Within r2SCAN meta-GGA, Pb6Cd2S3Se5 in Pm is found to have an atomic volume of 27 A^3/atom.

Within DFT (PBE), ZnGeN2 in P3m1 (+2.4% strain applied along the [11-20] axis) is found to have an E_strained − E_unstrained of 3.626 meV/atom and a tension-positive uniaxial stress of 4.423 GPa.

TaTi3Si3Ge in Pm (shear strain of +2.4% between the [100] and [010] directions) was studied in DFT (PBEsol), where its average DOS within approximately ±0.2 eV of the Fermi level equals 0.597 states/eV per atom, its E_strained − E_unstrained equals 1.838 meV/atom and its stress in shear equals 1.648 GPa.

Within DFT (PBEsol), the Mg-Cu compound Mg3Cu5 in C222 (+1% strain applied along the [001] axis) is found to have an average DOS within approximately ±0.2 eV of the Fermi level of 0.312 states/eV per atom, an E_strained − E_unstrained of 0.246 meV/atom and a tension-positive uniaxial stress of 0.777 GPa.

NbWTe4 in P-6m2 was studied in vdW-DF-cx, where its average DOS within approximately ±0.2 eV of the Fermi level equals 0.597 states/eV per atom.

Within DFT (PBE), Bi7Sb (bismuth antimonide) in R3m (+1% strain applied along the [0001] axis) is found to have an E_strained − E_unstrained of 0.245 meV/atom and a tension-positive uniaxial stress of 0.220 GPa.

Within DFT (PBE), Sc3YGaN5 (scandium yttrium gallium nitride) in R3m is found to have a ΔEf of -1.4 eV/atom.

Cd2SSe in P3m1 (+1% strain applied along the [0001] axis) was studied in DFT (PBE), where its lowest Γ-point phonon frequency excluding acoustic modes (imaginary reported as negative) equals 37.08 cm⁻¹.

Within DFT (PBEsol), K2ClBr in R-3m (+2.25% biaxial strain in the (0001) plane, other dimensions held) is found to have a mean NN distance of 3.211 angstrom, a d_min(Br–first shell) of 3.286 angstrom and a longest center-to-vertex distance in the Br coordination polyhedron of 3.286 angstrom.

HfZrZn6 in I4mm was studied in PET-OMat-S (machine-learned potential), where its lowest Γ-point phonon frequency excluding acoustic modes (imaginary reported as negative) equals 65.60 cm⁻¹.

Within DFT (PBEsol), OsO3 in Pm-3m is found to have an elastic stiffness coefficient c44 of 66.82 GPa, a Poisson's ratio νH in the Hill approximation of 0.288, a longitudinal wave velocity of the polycrystalline aggregate of 7.425 km s⁻¹, an isotropic aggregate VS of 4.052 km s⁻¹ and a Debye temperature derived from elastic moduli of 570.1 K.

Within DFT (PBE), the Mn-Fe-Pt-Ni compound Mn2Fe2PtNi5 in P4mm (-1% strain applied along the [001] axis) is found to have an average transverse strain of 0.450 %.